Computed values

According to hybrid DFT (HSE06), Ni on Hf's site in monoclinic HfO2 [P21/c] (charge -1, spin 1/2, about C1 symmetry, nucleus: Ni with 6 O at 1.86 to 2.22 Å, part of the defect and with the most spin) (remark: transition-metal guests' couplings missed their lab check; the ground state is unsure; much of the isotropic part may be the PAW potential's error; the orbital term is left out, and may be large) has a ⁶¹Ni principal hyperfine coupling constant of smallest magnitude of -84.2 MHz, a ⁶¹Ni principal hyperfine coupling constant of intermediate magnitude of 87.2 MHz, a largest-magnitude eigenvalue of the nickel-61 hyperfine coupling tensor of 136 MHz and a core-polarization component of the isotropic ⁶¹Ni HFCC of 103 MHz.